First-principles data

Mo₂SSe₂Te [P3m1], P3m1 ordering, 4% unlike pairs
functional: PET-OMAD-S (machine-learned potential)
remark: doubtful: it includes the strain energy of another functional's geometry
energy relative to the P3m1 order with 8% unlike pairs: 3.391 meV/atom

Al₂Ga₄P₅Sb [Pm]
functional: HSE06
calculated band gap: 1.36 eV

Al₅GaIn₂N₈ [P3m1], under biaxial strain of +0.8% in the (0001) plane
functional: PBE
strain normal to the (0001) plane: -0.433 %

InAl₃AsBi₃ [Cm], +2.4% biaxial strain parallel to (001), zero out-of-plane strain
functional: r2SCAN
mean distance to the nearest neighbour: 2.683 Å
shortest distance from Al to its first shell of neighbours: 2.528 Å
longest distance from Al to its first shell of neighbours: 2.853 Å

B₂NP [P3m1]
functional: rev-vdW-DF2
volume: 10.7 Å³ per atom

aluminum phosphide [P6̄m2]
functional: GFN1-xTB (tight binding)
volume: 18.2 Å³ per atom

Ni₃IrGe₂Si₂ [Pm], under biaxial strain of +1% in the (001) plane
functional: PBEsol
density of states within about 0.2 eV of the Fermi level: 0.293 states/eV per atom
energy relative to the unstrained cell: 2.098 meV/atom
mean in-plane stress, positive in tension: 2.700 GPa

Ta₂SrPbO₆ [P4/mmm], cell parameters taken from BaSrTa₂O₆
functional: r2SCAN
mean distance to the nearest neighbour: 2.189 Å
mean distance from the Pb site to its 12 nearest neighbours: 2.909 Å